Calculated properties

Within r²SCAN+SOC, the point defect Sb_Pt (10-fold site) in Pt2Ge in P31m, #157 (1 out of 18) is found to have an average DOS within approximately ±0.4 eV of the Fermi level of 0.323 states/eV per atom.